Ru (0001), bare, reaction Hf(NMe2)4 → C8H23HfN4* + H* (by C-H scission; Hf(NMe2)4 = tetrakis(dimethylamido)hafnium) at a full inhibitor layer of (dimethylamino)trimethylsilane (bound by SiMe3(NMe2) → SiC5H14N* + ½ H2; 1.9 per nm²), in-plane cell area 1.57 nm² by r2SCAN+rVV10 (remark: the inhibitors move aside, over an unknown barrier) → Bader partial charge on the reacting Ru atom in the transition-state structure 0.02 e, Bader partial charge on the reacting C atom in the transition-state structure 0.34 e, Bader partial charge on the reacting H atom in the transition-state structure -0.14 e
C2H4_ad → 2 CH2_ad on Cu(111) by rev-vdW-DF2 (remark: not checked against measurements) → Δ_rE for separately adsorbed species 1.70 eV
SnH2(NH3)⁻(g, loosely bound complex) → SnH(NH3)(g) + H⁻(g) by ωB97M-V//ωB97X-D3(BJ) (remark: not checked against measurements) → dissociation energy (T = 0 K) 2.57 eV
H2S adsorbed at the a-HfO2 surface with an F density of 6.7 per nm², molecularly adsorbed at 0.84 per nm² by RPBE-D3//r2SCAN+rVV10 (remark: not checked against measurements; one small patch, and a learned potential made the glass; the surface is metastable, as it has a lower form) → ΔE_ads (negative means binding) -0.73 eV
Pt_n cluster (n = 5) on a clean wurtzite ZnO(10-10) slab, lowest-lying isomer found, unreacted with the support by r2SCAN+rVV10 (remark: this method missed its lab check) → energy gain per atom on clustering of isolated adatoms (positive if clustering is favourable) 1.38 eV, formation energy per atom relative to the bulk metal 1.64 eV, binding energy per atom relative to free atoms (positive = bound) 4.47 eV
In-Ga-Zn oxide (amorphous, 1:3:6 metal atomic ratio), Zn atom (bonded to 4 O; 3.99 Å from the defect) at an O vacancy holding one H (charge -1; as H on metal; the missing O was bonded to 1 In, 2 Ga and 1 Zn; nearest metals Ga at 1.7 Å, Ga at 1.7 Å, Zn at 1.9 Å, In at 2.6 Å and Ga at 3.2 Å) by r2SCAN (remark: such values missed their lab check; a learned potential made the glass; metals trap two of the electrons, and in HSE06 such forms are almost never as stable as charge +1) → ⁶⁷Zn quadrupolar coupling constant C_Q -20.7 MHz, EFG asymmetry parameter η 0.84
the reaction Ni(tmeda)Cl2* → Ni(CH3N(CH2)CH2CH2N(CH3)CH3)Cl2* + H* on Al/Ni-terminated NiAl(110) precovered with 6.1 Cl per nm², 1.64 nm² cell, tmeda: tetramethylethylenediamine by RPBE//rev-vdW-DF2 (remark: the search may have missed a lower arrangement of the layer; the barrier may be too low, as DFT didn't follow the whole path; may be bound too weakly, as this method favours another spin) → activation energy from the adsorbed reactant 1.46 eV, ΔΔE_TS (covered − clean, each vs. gas phase) -0.09 eV
amorphous In2O3, In atom (neighbours O at 2.08, 2.11, 2.11, 2.15 and 2.21 Å; nearest metal In at 3.12 Å; 2.4 Å from the defect) at interstitial H (charge +1; as a hydroxyl; nearest metals In at 2.4 Å, In at 2.4 Å, In at 2.8 Å, In at 2.9 Å and In at 3.3 Å) by HSE06 ΔSCF on r2SCAN geometries (remark: not checked against measurements; a learned potential made the glass; without the cell's charged background, about 0.2 eV higher per unit of positive charge) → In 3d core-level binding energy shift relative to the In average in the defect-free film 0.12 eV
aqueous cleavage of the Si-O bond of SiF3-OAs(OH)2 (a cluster model of arsenic-doped oxide) by F⁻, 3 additional explicit H₂O, etchant at 1 mol L⁻¹, associative reaction path by ωB97M-V/SMD//B3LYP-D4 (remark: this method missed its lab check) → gas-phase electronic contribution to ΔG‡ at 25 °C 114.9 kJ/mol, implicit solvation contribution to the free energy barrier at 25 °C -74.5 kJ/mol, zero-point component ΔE_ZPE of the Gibbs activation energy at 25 °C -8.0 kJ/mol, thermal enthalpy term in the activation free energy at 25 °C -7.2 kJ/mol, −TΔ‡S (25 °C) 14.7 kJ/mol
wurtzite GaN in No. 186, point defect N_i, charge +1, spin 1, about Cs symmetry, nucleus: Ga with 4 N at 1.92 to 1.95 Å, 4.58 Å from the atom with the most spin, mean of 2 alike by r2SCAN on HSE06 geometries → e²qQ/h for ⁶⁹Ga -6.69 MHz, net spin within the atom's Voronoi cell 0.004 electrons
V in No. 229, CTB on (112), at +2% equibiaxial in-plane strain, after lateral sliding from ideal registry by r2SCAN (remark: not checked against measurements; a lower, probably false magnetic state was set aside) → fault energy per unit area 205 mJ/m²
non-crystalline InGaZnO4, Zn atom (bonded to 4 O; 2.74 Å from the defect) at interstitial H (charge -1; as H on metal; nearest metals In at 1.8 Å, In at 2.0 Å, Ga at 2.7 Å, Zn at 2.7 Å and Zn at 3.0 Å) by LAK on r2SCAN geometries (remark: such values missed their lab check; a learned potential made the glass; usually not the lowest form at this charge; includes a lasting rearrangement of the glass) → ⁶⁷Zn quadrupolar coupling constant C_Q 18.0 MHz
asymmetric 52.2° Σ75 CSL boundary (3 -4 0)/(2 -11 10) decorated with oxygen in RuAl (structure type CsCl), lowest-energy structure located, 3.0 solutes per nm² by PBEsol (remark: not checked against measurements) → segregation energy averaged over the solute atoms (from the most favourable site in bulk RuAl, negative for binding) -1.64 eV
acetylacetone (enol) adsorbed on amorphous SiO2 with 4.1 OH per nm², molecularly adsorbed at 0.69 per nm² by CCSD(T)-corrected RPA+rSE//r2SCAN+rVV10 (remark: this method missed its lab check; one small patch, and a learned potential made the glass; the surface is metastable, as it has a lower form) → ΔE_ads (negative means binding) -1.03 eV
six-coordinate site of α-AlF3(01-12), ligand transfer F* + SiCl4 → Cl* + SiFCl3, which hands Cl to a top Al atom (originally bonded to 6 F), 1.92 nm² slab cell by HSE06-D3(BJ)//r2SCAN+rVV10 (remark: not checked against measurements) → adsorption energy E_ads prior to reaction, with negative values for exothermic adsorption -0.64 eV, E_rxn, isolated reactants to isolated products -0.19 eV, energy of the adsorbed products relative to the separated reactants, before desorption -1.18 eV, energy change on desorption of the gaseous product 1.00 eV
P_Si at the (114)[1-10] symmetric tilt grain boundary in C11b WSi2, one impurity atom per 0.82 nm² by r2SCAN (remark: not checked against measurements) → effect of solute on work of separation, per solute atom, Rice-Wang (positive = cohesion-enhancing, negative = embrittling), without solute rearrangement to other surface sites -0.66 eV, solute-induced change in work of separation, without solute migration to a more stable surface site -0.13 J m⁻², E_seg^FS (substitutional in bulk WSi2 → as-cleaved surface site, negative = bound) -1.31 eV
a vacancy of Se beside a vacancy of Se in the same plane in free-standing monolayer GeSe (puckered) by rev-vdW-DF2 (remark: its spin or shape changed in this method; such values missed their lab check) → E(2+/+) - E_VBM -0.49 eV, E_CBM - E(2+/+) 1.68 eV, absolute (+2/+1) transition level (vacuum level = 0) -5.20 eV, E(-/2-) - E_VBM 1.12 eV, E_CBM - E(-/2-) 0.06 eV, absolute (-1/-2) transition level (vacuum level = 0) -3.59 eV
ZrO2 in the antipolar Pbca structure with a cation-site Ti doping level of 6.25%, epitaxially strained to the (001) plane of the polar phase at -3% biaxial strain, in its own lowest-energy orientation, single Zr30Ti2O64 SQS by PBEsol (remark: not checked against measurements) → shortest pseudocubic lattice parameter 4.879 angstrom, second-longest pseudocubic lattice parameter 5.091 angstrom, length of the longest pseudocubic cell edge 5.271 angstrom
reaction WOS(g) + e⁻ → WS⁺(g) + O(g) + 2e⁻ by CCSD(T)//ωB97X-D3(BJ) (remark: not checked against measurements; a large triples correction; a ground state's spin is unsure) → thermodynamic threshold energy at 0 K 14.50 eV
bare (111)-oriented iridium surface, O atom (in CO; bonded to C; one of 2 alike) of reacted Mo(CO)6 (split into C4MoO4 (on Ir) and 2 × CO (on Ir)), adsorbed at an areal density of 0.98/nm² by r2SCAN+rVV10 (remark: other products may be lower) → d_O-C 1.15 angstrom, height above the topmost non-hydrogen atom of the adsorbate-free surface 3.2 angstrom
gaseous SiF(NMe2)3, name: tris(dimethylamino)fluorosilane by binary-encounter-Bethe (BEB) theory on Hartree-Fock orbitals with an ωB97M-V threshold (remark: not checked against measurements) → electron collisional ionisation rate coefficient in a Maxwellian plasma with kT_e = 2 eV 9.5e-16 m³/s, electron collisional ionisation rate coefficient in a Maxwellian plasma with kT_e = 3 eV 6e-15 m³/s, electron collisional ionisation rate coefficient in a Maxwellian plasma with kT_e = 5 eV 3.4e-14 m³/s, electron collisional ionisation rate coefficient in a Maxwellian plasma with kT_e = 10 eV 1.7e-13 m³/s
ZnTe in F-43m, 30° Shockley partial, Burgers vector 1/6⟨112⟩, line along ⟨110⟩, glide plane (111), core structure: glide set, unreconstructed, dipole array with cores 20 Å apart by r2SCAN (remark: not checked against measurements) → minimum Zn-Te bond length in the Te core 2.56 angstrom, maximum Zn–Te bond length at the Te core 2.81 angstrom
diamond cubic Si in Fd-3m, Sn on Si's site next to interstitial N, charge 0, spin 1/2, about Cs symmetry, nucleus: Si with 3 Si at 2.34 to 2.37 Å and 1 Sn at 2.64 Å, 5.77 Å from the atom with the most spin by HSE06 (remark: sensitive to the k-mesh) → net spin within the atom's Voronoi cell 0.080 electrons, N_s↑ − N_s↓ in the atom's PAW sphere 0.011 electrons, p-projected spin magnetization within the atom's PAW sphere 0.028 electrons
IrAl in No. 221, platinum on an iridium site at an antiphase domain boundary lying on (110), R = 1/2[1-11], after in-plane sliding away from the ideal structure by PBEsol on r2SCAN geometries (remark: not checked against measurements) → ΔE_seg (site adjacent to the fault plane, nearest position, negative = segregation favored) -0.811 eV